Simulation summary

According to harmonic transition-state theory on r2SCAN+rVV10//rev-vdW-DF2, B–N bond scission of BN* to B* + N* over the Al/Rh termination of RhAl(110) (remark: the same calculation in rev-vdW-DF2 missed its lab check on barriers) has a log10 of the forward rate constant in s⁻¹ (200 °C) of -6.7, a log10 of the forward rate constant in s⁻¹ (300 °C) of -3.3, a log10 of the forward rate constant in s⁻¹ (400 °C) of -0.8 and a log10 of the backward rate constant in s⁻¹ (300 °C, per site at unit coverages) of 4.5.
According to harmonic transition-state theory on optB88-vdW//rev-vdW-DF2, cyclo[CCH(O)CHCHCH]* → CCHCHCHCHO* on Rh(211) (remark: the same calculation in rev-vdW-DF2 missed its lab check on barriers) has a log10 of the forward rate constant in s⁻¹ (200 °C) of 5.6, a log10 of the forward rate constant in s⁻¹ (300 °C) of 7.1, a log10 of the forward rate constant in s⁻¹ (400 °C) of 8.1 and a log10 of the backward rate constant in s⁻¹ (300 °C) of -1.9.
According to harmonic transition-state theory on RPBE//rev-vdW-DF2, the elementary step CH3CCH2* + * → CH2CCH2* + H* on RuAl(100) with Al termination has a log10 of the forward rate constant in s⁻¹ (200 °C) of -1.1, a log10 of the forward rate constant in s⁻¹ (300 °C) of 1.2, a log10 of the forward rate constant in s⁻¹ (400 °C) of 2.8 and a log10 of the backward rate constant in s⁻¹ (300 °C, per site at unit coverages) of 3.1.
According to harmonic transition-state theory on rev-vdW-DF2, the fragmentation of surface-bound Mo((CH3)3CN)(NH) into Mo(NH) and (CH3)3CN adsorbates on Mo/N-terminated beta-Mo2N(001) (remark: this method missed its lab check on barriers; the program warned about an electronic state; only an estimate, as no saddle converged) has a log10 of the forward rate constant in s⁻¹ (200 °C) of -1.8, a log10 of the forward rate constant in s⁻¹ (300 °C) of 0.8, a log10 of the forward rate constant in s⁻¹ (400 °C) of 2.6 and a log10 of the backward rate constant in s⁻¹ (300 °C, per site at unit coverages) of 10.1.
At the harmonic transition-state theory on r2SCAN+rVV10//rev-vdW-DF2 level, the reaction Ir(MeCp)(cod)* + O* → Ir(MeCp)* + cyclo[CH(O)CH2CH2CHCHCH2CH2CH]* on Ir(211) (cod: 1,5-cyclooctadiene) (remark: the same calculation in rev-vdW-DF2 missed its lab check on barriers; a much lower path may exist) shows a log10 of the forward rate constant in s⁻¹ (200 °C, per site at unit coverages) of -20.0, a log10 of the forward rate constant in s⁻¹ (300 °C, per site at unit coverages) of -13.9, a log10 of the forward rate constant in s⁻¹ (400 °C, per site at unit coverages) of -9.7 and a log10 of the backward rate constant in s⁻¹ (300 °C, per site at unit coverages) of -19.0.
At the harmonic transition-state theory on r2SCAN+rVV10//rev-vdW-DF2 level, breakdown of Al(CH3)I already adsorbed on molybdenum (110) into AlI* and CH3* (remark: the same calculation in rev-vdW-DF2 missed its lab check on barriers; an adsorbate has partly split; a pose with a barely broken bond is lower; no saddle, as the path falls straight to the products) shows a log10 of the forward rate constant in s⁻¹ (200 °C) of 0.2, a log10 of the forward rate constant in s⁻¹ (300 °C) of 2.2 and a log10 of the forward rate constant in s⁻¹ (400 °C) of 3.6.
According to harmonic transition-state theory on rev-vdW-DF2, the reaction N2* → 2 N* on Sc/Si-terminated ScSi(010) (axes c < a < b) (remark: this method missed its lab check on barriers; an earlier saddle may be higher; no saddle was found on the path) has a log10 of the forward rate constant in s⁻¹ (200 °C) of 11.2, a log10 of the forward rate constant in s⁻¹ (300 °C) of 11.5, a log10 of the forward rate constant in s⁻¹ (400 °C) of 11.7 and a log10 of the reaction probability per collision from the gas (300 °C) of 0.0.
At the harmonic transition-state theory on RPBE//rev-vdW-DF2 level, the elementary step NH3* + * → NH2* + H* on Al3Ta(110) with Al termination shows a log10 of the forward rate constant in s⁻¹ (200 °C) of 0.6, a log10 of the forward rate constant in s⁻¹ (300 °C) of 2.6, a log10 of the forward rate constant in s⁻¹ (400 °C) of 4.0 and a log10 of the reaction probability per collision from the gas (300 °C) of -8.2.
At the harmonic transition-state theory on optB88-vdW//rev-vdW-DF2 level, the cleavage of cyclo[CH(SiH)CHCHCHCH]* to give C5H5* and SiH* over Si-terminated PtSi(011) (unit cell with b < a < c) (remark: the same calculation in rev-vdW-DF2 missed its lab check on barriers) shows a log10 of the forward rate constant in s⁻¹ (200 °C) of 5.8, a log10 of the forward rate constant in s⁻¹ (300 °C) of 7.3, a log10 of the forward rate constant in s⁻¹ (400 °C) of 8.3 and a log10 of the backward rate constant in s⁻¹ (300 °C, per site at unit coverages) of 10.5.
According to harmonic transition-state theory on r2SCAN+rVV10//rev-vdW-DF2, cleavage of chlorine from surface-bound SiBrCl2, with SiBrCl and Cl both staying adsorbed, on tetragonal MoSi2(112) terminated by silicon (remark: the same calculation in rev-vdW-DF2 missed its lab check on barriers; the saddle is mainly another motion than the bond's breaking) has a log10 of the forward rate constant in s⁻¹ (200 °C) of 9.7, a log10 of the forward rate constant in s⁻¹ (300 °C) of 10.1, a log10 of the forward rate constant in s⁻¹ (400 °C) of 10.4 and a log10 of the backward rate constant in s⁻¹ (300 °C, per site at unit coverages) of 6.7.
According to harmonic transition-state theory on rev-vdW-DF2, the reaction Co(iPr-amd)2* + H* → Co(iPr-amd)* + HiPr-amd* on Si-terminated CoSi2(111) (HiPr-amd: N,N'-diisopropylacetamidine, iPr-amd: N,N'-diisopropylacetamidinate) (remark: this method missed its lab check on barriers; the path may rise further; the barrier may be far too high, as the path may not begin at the reactant's lowest pose; only an estimate, as no saddle converged) has a log10 of the forward rate constant in s⁻¹ (200 °C, per site at unit coverages) of 0.3, a log10 of the forward rate constant in s⁻¹ (300 °C, per site at unit coverages) of 2.8, a log10 of the forward rate constant in s⁻¹ (400 °C, per site at unit coverages) of 4.5 and a log10 of the backward rate constant in s⁻¹ (300 °C, per site at unit coverages) of -19.1.
At the harmonic transition-state theory on optB88-vdW//rev-vdW-DF2 level, the reaction AlCl* → Al* + Cl* on Al-terminated θ-CuAl2(001) (remark: the same calculation in rev-vdW-DF2 missed its lab check on barriers) shows a log10 of the forward rate constant in s⁻¹ (200 °C) of 11.2, a log10 of the forward rate constant in s⁻¹ (300 °C) of 11.4, a log10 of the forward rate constant in s⁻¹ (400 °C) of 11.6, a log10 of the backward rate constant in s⁻¹ (300 °C, per site at unit coverages) of 8.7 and a log10 of the reaction probability per collision from the gas (300 °C) of 0.0.
According to harmonic transition-state theory on rev-vdW-DF2, SiF* dissociation to F* and Si* on CoSi(100) with mixed Co/Si termination (remark: this method missed its lab check on barriers) has a log10 of the forward rate constant in s⁻¹ (200 °C) of 5.3, a log10 of the forward rate constant in s⁻¹ (300 °C) of 6.6, a log10 of the forward rate constant in s⁻¹ (400 °C) of 7.5 and a log10 of the backward rate constant in s⁻¹ (300 °C, per site at unit coverages) of 7.2.
At the harmonic transition-state theory on RPBE//rev-vdW-DF2 level, the reaction TiBr* + H* → Ti* + HBr* on N/Ti-terminated TiN(100) (remark: freeing the products takes more than this barrier; no saddle, and the path may rise further; a reactant or product has no intact minimum) shows a log10 of the forward rate constant in s⁻¹ (200 °C, per site at unit coverages) of -10.8, a log10 of the forward rate constant in s⁻¹ (300 °C, per site at unit coverages) of -6.7 and a log10 of the forward rate constant in s⁻¹ (400 °C, per site at unit coverages) of -3.9.
According to harmonic transition-state theory on optB88-vdW//rev-vdW-DF2, the reaction AlH3* → AlH2* + H* on Ru(0001) (remark: the same calculation in rev-vdW-DF2 missed its lab check on barriers) has a log10 of the forward rate constant in s⁻¹ (200 °C) of 13.0, a log10 of the forward rate constant in s⁻¹ (300 °C) of 13.1, a log10 of the forward rate constant in s⁻¹ (400 °C) of 13.1, a log10 of the backward rate constant in s⁻¹ (300 °C, per site at unit coverages) of 12.8 and a log10 of the reaction probability per collision from the gas (300 °C) of 0.0.
According to harmonic transition-state theory on rev-vdW-DF2, the reaction ScCl3* → ScCl2* + Cl* on Al/Sc-terminated Al3Sc(111) precovered with 10.3 H per nm² (1.16 nm² cell) (remark: this method missed its lab check on clean surfaces' barriers; the barrier may be far too high, as the path may not begin at the reactant's lowest pose; the layer rearranges into a higher form than its reference, and a lower one may exist; may be too fast, as any rise to the separated fragments isn't counted) has a log10 of the forward rate constant in s⁻¹ (200 °C) of 4.1, a log10 of the forward rate constant in s⁻¹ (300 °C) of 5.7, a log10 of the forward rate constant in s⁻¹ (400 °C) of 6.7 and a log10 of the reaction probability per collision from the gas (300 °C, if the layer doesn't block it) of 0.0.
According to harmonic transition-state theory on rev-vdW-DF2, Ta(CH3O)2(NH3)* → Ta(CH3OH)(CH3O)(NH2)* on the N-terminated ε-TaN(10-11) surface (remark: this method missed its lab check on barriers) has a log10 of the forward rate constant in s⁻¹ (200 °C) of 0.8, a log10 of the forward rate constant in s⁻¹ (300 °C) of 2.8, a log10 of the forward rate constant in s⁻¹ (400 °C) of 4.3 and a log10 of the backward rate constant in s⁻¹ (300 °C) of 6.4.
According to harmonic transition-state theory on optB88-vdW//rev-vdW-DF2, the elementary step SiBr2I* + * → SiBr2* + I* on NbSi2(10-12) with Si termination (remark: the same calculation in rev-vdW-DF2 missed its lab check on barriers) has a log10 of the forward rate constant in s⁻¹ (200 °C) of 11.7, a log10 of the forward rate constant in s⁻¹ (300 °C) of 11.9, a log10 of the forward rate constant in s⁻¹ (400 °C) of 11.9 and a log10 of the backward rate constant in s⁻¹ (300 °C, per site at unit coverages) of 8.7.
At the harmonic transition-state theory on r2SCAN+rVV10//rev-vdW-DF2 level, C2H2* → CHC* + H* on Cu(111) (remark: the same calculation in rev-vdW-DF2 missed its lab check on barriers) shows a log10 of the forward rate constant in s⁻¹ (200 °C) of -2.7, a log10 of the forward rate constant in s⁻¹ (300 °C) of 0.2, a log10 of the forward rate constant in s⁻¹ (400 °C) of 2.2, a log10 of the backward rate constant in s⁻¹ (300 °C, per site at unit coverages) of 3.4 and a log10 of the reaction probability per collision from the gas (300 °C) of -0.4.
At the harmonic transition-state theory on RPBE//rev-vdW-DF2 level, Al(N(CH3)2)F* → Al(N(CH3)2)* + F* on Al-terminated Al3Ti(110) shows a log10 of the forward rate constant in s⁻¹ (200 °C) of 1.7, a log10 of the forward rate constant in s⁻¹ (300 °C) of 3.7, a log10 of the forward rate constant in s⁻¹ (400 °C) of 5.0 and a log10 of the backward rate constant in s⁻¹ (300 °C, per site at unit coverages) of 12.3.
According to harmonic transition-state theory on r2SCAN+rVV10//rev-vdW-DF2, the elementary step CH2CC* → CH2* + C2* over the Si termination of C49-TiSi2(021) indexed with a < c < b (remark: the same calculation in rev-vdW-DF2 missed its lab check on barriers) has a log10 of the forward rate constant in s⁻¹ (200 °C) of -0.3, a log10 of the forward rate constant in s⁻¹ (300 °C) of 2.0, a log10 of the forward rate constant in s⁻¹ (400 °C) of 3.5 and a log10 of the backward rate constant in s⁻¹ (300 °C, per site at unit coverages) of 4.1.
According to harmonic transition-state theory on optB88-vdW//rev-vdW-DF2, the reaction cyclo[CH2CH2CH2CH2CH2]* → cyclo[CH2CH2CH2CH2CH]* + H* on Si-terminated MnP-type RhSi(011) (axes b < a < c) (remark: the same calculation in rev-vdW-DF2 missed its lab check on barriers) has a log10 of the forward rate constant in s⁻¹ (200 °C) of 1.2, a log10 of the forward rate constant in s⁻¹ (300 °C) of 3.1, a log10 of the forward rate constant in s⁻¹ (400 °C) of 4.5, a log10 of the backward rate constant in s⁻¹ (300 °C, per site at unit coverages) of 0.5 and a log10 of the reaction probability per collision from the gas (300 °C) of -7.9.
According to harmonic transition-state theory on r2SCAN+rVV10//rev-vdW-DF2, dissociation of adsorbed C2H6 into adsorbed C2H5 and an adsorbed H atom on Al-terminated γ-TiAl(110) (remark: the same calculation in rev-vdW-DF2 missed its lab check on barriers; the slab's lower magnetic state isn't used) has a log10 of the forward rate constant in s⁻¹ (200 °C) of -2.8, a log10 of the forward rate constant in s⁻¹ (300 °C) of -0.4, a log10 of the forward rate constant in s⁻¹ (400 °C) of 1.4 and a log10 of the reaction probability per collision from the gas (300 °C) of -12.7.
According to harmonic transition-state theory on r2SCAN+rVV10//rev-vdW-DF2, the reaction SiH3SiHSiH3* → SiH3SiH* + SiH3* on Ni/Si-terminated NiSi(111) (remark: the same calculation in rev-vdW-DF2 missed its lab check on barriers; an earlier saddle may be higher) has a log10 of the forward rate constant in s⁻¹ (200 °C) of 7.4, a log10 of the forward rate constant in s⁻¹ (300 °C) of 8.3, a log10 of the forward rate constant in s⁻¹ (400 °C) of 9.0 and a log10 of the backward rate constant in s⁻¹ (300 °C, per site at unit coverages) of 2.7.